Calculated properties

hydrogen-passivated (2×1) reconstruction of the germanium (001) surface, outside the reaction site, reaction F* + H* → HF(g) (recombinative desorption) at facing atoms of two dimer rows (Ge-F and Ge-H), 2.56 nm² slab cell by r²SCAN+rVV10 => TS distance between the F and H atoms that become bonded 1.22 Å, d(Ge–H) at the TS (bond cleaved) 1.86 Å, d(Ge–F) at the TS (bond cleaved) 2.16 Å, lower bound on the TS imaginary frequency 1086 1/cm